Q: What does PBEsol give for Be-doped rutile TiO₂ with 1 Be replacing Ti and 1 O vacancy per 16 formula units (most stable arrangement identified, P1 cell fully relaxed at 0 GPa) (remark: not checked against measurements; the rutile cell is partly reconstructed; the rutile cell can't hold a distortion that may lower it)?
A: The calculated Eg is 2.1 eV.

Task: estimate the HSE06 result for (Li, Ti)-codoped w-AlN with Li on 2.08% and Ti on 4.17% of cation sites (zero stress, one Al₄₅Ti₂LiN₄₈ special quasirandom structure (SQS)) (remark: this method missed its lab check).
Answer: calculated Eg (counting any defect levels) 3.8 eV

Q: What does r2SCAN give for zinc blende AlN with Sb on 16.7% of the cation sites (stress-free, one quasi-random Al40Sb8N48 cell) (remark: the same calculation in HSE06 missed its lab check)?
A: The calculated Eg (counting any defect levels) is 0.9 eV.

Task: estimate the r²SCAN+rVV10 result for Ti-doped monoclinic ZrO₂ (P21/c) with 6.25% of cation sites substituted (in-plane lattice fixed to the polar phase's (001) plane at -1% biaxial strain, most stable orientation of this phase, one Zr₃₀Ti₂O₆₄ special quasirandom structure) (remark: not checked against measurements).
Answer: calculated Eg (counting any defect levels) 3.5 eV

Q: What does DD-PBE0 on r²SCAN+rVV10 geometries give for anatase TiO₂ with 1 Ti replaced by Si in a supercell of 8 formula units ((001)-oriented film under +2% biaxial strain, space group P4̄2m) (remark: not checked against measurements)?
A: The calculated Eg is 3.1 eV.

Q: What does DD-PBE0 on r²SCAN+rVV10 geometries give for the layered Ruddlesden-Popper perovskite Ba₃Zr₂O₇ ((001)-oriented film under 0% biaxial strain, space group I4/mmm) (remark: not checked against measurements; functionals give different space groups)?
A: The calculated Eg is 5.1 eV.

Q: What does HSE06 on r²SCAN+rVV10 geometries give for cerium-doped ZrO₂ in the polar Pca2_1 phase, Ce on 6.25% of cation sites (zero stress, one Zr₃₀Ce₂O₆₄ special quasirandom structure (SQS)) (remark: not checked against measurements)?
A: The calculated Eg (counting any defect levels) is 4.0 eV.

Task: estimate the HSE06 on r²SCAN+rVV10 geometries result for the 4-formula-unit perovskite SrTiO₃ cell containing 2 Gd in place of Sr and 1 vacant Sr site (lowest-energy ordering sampled, stress-free Pm structure) (remark: not checked against measurements; 4f levels left out).
Answer: calculated Eg 4.1 eV

Task: estimate the HSE06 on r²SCAN+rVV10 geometries result for polar orthorhombic (space group No. 29) HfO₂ with Y on 6.25% of cation sites, compensating V_O on 1.56% and uncompensated V_O on 3.12% of O sites (σ = 0, Hf₃₀Y₂O₆₁ SQS (one configuration), homogeneous P reversal through Pbcm, O anions traversing the metal planes) (remark: an electronic state is unsure).
Answer: calculated Eg (at the transition state) 1.3 eV

Task: estimate the r²SCAN+rVV10 result for hexagonal wurtzite Al₀.₇₅Sc₀.₂₅N with 8.33% anion-site As doping (zero stress, one Al₃₆Sc₁₂N₄₄As₄ special quasirandom structure (SQS)) (remark: the same calculation in HSE06 missed its lab check).
Answer: calculated Eg (counting any defect levels) 1.9 eV

Task: estimate the HSE06 on r²SCAN+rVV10 geometries result for Zn-doped Al₀.₇₅Sc₀.₂₅N in the planar-constrained layered hexagonal phase (18.8% cation substitution, compensating vacancies at 6.25% of N sites) (zero stress, one Al₂₇Sc₁₂Zn₉N₄₅ special quasirandom structure (SQS)) (remark: this method missed its lab check).
Answer: calculated Eg (counting any defect levels) 1.9 eV

Task: estimate the HSE06 on r²SCAN+rVV10 geometries result for lanthanum- and scandium-doped Pca2_1 HfO₂ with the two dopants on 6.25% and 6.25% of the cation sites respectively and 3.12% of the O sites vacant for charge compensation (unstressed, one Hf₂₈La₂Sc₂O₆₂ SQS, +P to −P along the lowest unconstrained path located, 32 f.u. switched).
Answer: calculated Eg (at the transition state) 4.7 eV

Q: What does HSE06 on r²SCAN+rVV10 geometries give for wurtzite AlN containing 8.33 at.% yttrium relative to total cations ((0001) film, -1% epitaxial strain, one Al₄₄Y₄N₄₈ SQS supercell) (remark: this method missed its lab check)?
A: The calculated Eg (counting any defect levels) is 5.0 eV.

Task: estimate the HSE06 on r²SCAN+rVV10 geometries result for (Ti, C)-codoped rock-salt Al₀.₆₇Sc₀.₃₃N with 4.17% of the cations replaced by Ti and 4.17% of the anions by C (zero stress, one Al₃₀Sc₁₆Ti₂C₂N₄₆ special quasirandom structure (SQS)) (remark: this method missed its lab check).
Answer: calculated Eg (counting any defect levels) 2.0 eV

Task: estimate the HSE06 on r²SCAN+rVV10 geometries result for AlN:Cr (8.33 cat%), layered hexagonal structure with the layers fixed flat (zero stress, one Al₄₄Cr₄N₄₈ special quasirandom structure (SQS)) (remark: this method missed its lab check).
Answer: calculated Eg (counting any defect levels) 2.4 eV

Task: estimate the r²SCAN+rVV10 result for the AbA/CaC/AcA/CaC polytype of 4-layer MoS₂ (anion positions in capital letters, lowest atomic plane first) (remark: not checked against measurements).
Answer: calculated Eg 1.2 eV

Q: What does HSE06 on r²SCAN+rVV10 geometries give for Hf/C co-substituted wurtzite AlN (4.17% of cation sites Hf, 4.17% of anion sites C) (zero stress, single Al₄₆Hf₂C₂N₄₆ SQS, homogeneous polarization switching via the nonpolar h-BN-like phase)?
A: The calculated Eg (at the transition state) is 4.3 eV.

Q: What does HSE06 on r²SCAN+rVV10 geometries give for (Zn, Hf)-codoped w-AlN with Zn on 4.17% and Hf on 4.17% of cation sites (zero stress, single Al₄₄Zn₂Hf₂N₄₈ SQS, homogeneous polarization switching via the nonpolar h-BN-like phase)?
A: The calculated Eg (at the transition state) is 4.3 eV.

Q: What does HSE06 on r²SCAN+rVV10 geometries give for rutile TiO2 with 2 Al for Ti and 1 O vacancy in 16 formula units (lowest arrangement found, (101) film at +1% biaxial strain, space group P1) (remark: not checked against measurements; the rutile cell can't hold a distortion that may lower it; for one orientation of the dopants)?
A: The calculated Eg is 3.5 eV.

Task: estimate the PBEsol result for polar o-Hf₀.₅Zr₀.₅O₂ with 3.12% of the cations replaced by Mg and 1.56% of the O sites left vacant as compensation (in-plane lattice fixed to the polar phase's (111) plane at +2% biaxial strain, most stable orientation of this phase, one Zr₁₆Hf₁₅MgO₆₃ special quasirandom structure) (remark: not checked against measurements).
Answer: calculated Eg (counting any defect levels) 3.7 eV

Task: estimate the HSE06 result for (In, Y)-codoped w-AlN with In on 8.33% and Y on 8.33% of cation sites (zero stress, one Al₄₀In₄Y₄N₄₈ special quasirandom structure (SQS)) (remark: this method missed its lab check).
Answer: calculated Eg (counting any defect levels) 4.3 eV

Task: estimate the LDA result for Zr-doped rocksalt AlN with Zr on 18.8% of cation sites and charge-compensating cation vacancies on 6.25% (zero stress, one Al₃₆Zr₉N₄₈ special quasirandom structure (SQS)) (remark: the same calculation in HSE06 missed its lab check).
Answer: calculated Eg (counting any defect levels) 1.6 eV

Q: What does HSE06 on r²SCAN+rVV10 geometries give for the (314̄0) 180° domain wall in wurtzite CdSe (IDB* inversion domain boundary, kinks every 3½ unit cells, wall step by motion of these kinks, biaxial strain of +3% normal to the c axis) (remark: not checked against measurements; small changes of the gap are unreliable)?
A: The calculated Eg (of a single domain, on the supercell's k-mesh) is 1.4 eV, the calculated Eg (with the walls, on the supercell's k-mesh) is 1.4 eV, the valence band maximum referenced to the monodomain VBM is 0.02 eV and the conduction band offset relative to a single domain is 0.02 eV.

Q: What does LDA give for the P21/c monoclinic phase of Hf₀.₅Zr₀.₅O₂ with Sc dopants on 3.12% of cation sites and P co-dopants on 3.12% (zero stress, one Hf₁₅Zr₁₅ScPO₆₄ special quasirandom structure (SQS)) (remark: not checked against measurements)?
A: The calculated Eg (counting any defect levels) is 3.7 eV.

Task: estimate the HSE06 on r²SCAN+rVV10 geometries result for polar orthorhombic (Pca21) HfO2 with La on 12.5% of the cation sites, Ti on 6.25% of the cation sites and compensating vacancies on 3.12% of the O sites (stress-free, one quasi-random Hf26La4Ti2O62 cell, uniform polarization reversal with oxygen crossing the cation planes, through Pbcm) (remark: the polar phase is strongly distorted; includes an atom's hop to another site).
Answer: calculated Eg (at the transition state) 4.1 eV

Q: What does PBEsol give for the polar Pca2₁ phase of ZrO₂ with 12.5 cat.% La and 12.5 cat.% Ta (zero stress, one Zr₂₄La₄Ta₄O₆₄ special quasirandom structure (SQS)) (remark: not checked against measurements; the polar phase is strongly distorted)?
A: The calculated Eg (counting any defect levels) is 3.6 eV.

Task: estimate the r²SCAN+rVV10 result for non-polar orthorhombic (Pbcn) HfO2 with Lu on 6.25% of the cation sites and Nb on 6.25% of the cation sites (stress-free, one quasi-random Hf28Lu2Nb2O64 cell) (remark: not checked against measurements).
Answer: calculated Eg (counting any defect levels) 4.0 eV

Task: estimate the PBEsol result for polar o-ZrO₂ with 6.25% of the cations replaced by Y and 1.56% of the O sites left vacant as compensation ((111) film, +2% epitaxial strain, one Zr₃₀Y₂O₆₃ SQS supercell) (remark: not checked against measurements).
Answer: calculated Eg (counting any defect levels) 3.4 eV

Q: What does HSE06 give for polar orthorhombic (Pca21) ZrO2 with Y on 12.5% of the cation sites and Mo on 6.25% of the cation sites (stress-free, one quasi-random Zr26Y4Mo2O64 cell) (remark: not checked against measurements)?
A: The calculated Eg (counting any defect levels) is 3.4 eV.

Task: estimate the PBEsol result for rock salt-type AlN:Er (50% of cations) (zero stress, one Al₂₄Er₂₄N₄₈ special quasirandom structure (SQS)) (remark: the same calculation in HSE06 missed its lab check; 4f levels left out).
Answer: calculated Eg (counting any defect levels) 1.1 eV

Q: What does r2SCAN give for Ge-substituted Pbca ZrO₂ (antipolar orthorhombic), Ge/(all cations) = 6.25% (in-plane lattice fixed to the polar phase's (111) plane at +3% biaxial strain, most stable orientation of this phase, one Zr₃₀Ge₂O₆₄ special quasirandom structure) (remark: not checked against measurements)?
A: The calculated Eg (counting any defect levels) is 3.8 eV.

Q: What does HSE06 on r²SCAN+rVV10 geometries give for tetragonal (P42/nmc) HfO2 with Si on 12.5% of the cation sites, with the dopants filling adjacent cation planes in turn, normal to the polar phase's b axis (stress-free, Hf28Si4O64 cell) (remark: not checked against measurements)?
A: The calculated Eg (counting any defect levels) is 6.0 eV.